Crystal	Symmetry	Theory	Remark	ΔH_mix relative to Ta3Te2 (I4/mmm) and Ta3S2 (I4/mmm) [meV atom⁻¹]
Ta3TeS	Cmcm	r²SCAN	doubtful: it includes the strain energy of another functional's geometry	-22.65